Computed values

La₂Zn [Cmcm, no. 63] by r2SCAN => interband ε2 (0.5 eV) 85, interband ε2 (0.75 eV) 60, interband ε2 (1 eV) 39, interband ε2 (1.25 eV) 38, interband ε2 (1.5 eV) 35, interband ε2 (2 eV) 23
Cs₃KMg₂F₉ [P3̄m1, no. 164] by r2SCAN => mean Bader basin volume (Cs) 31.1 Å³, mean Bader basin volume (K) 17.2 Å³, mean Bader basin volume (Mg) 4.6 Å³, mean Bader basin volume (F) 14.9 Å³
Ti₂Nb₅Mo₄ [C2/m, no. 12] by r2SCAN => mean Bader basin volume (Ti) 11.0 Å³, mean Bader basin volume (Nb) 16.7 Å³, mean Bader basin volume (Mo) 19.8 Å³
Hf2RhAl3 [P63/mmc] by r2SCAN => formation energy -0.74 eV/atom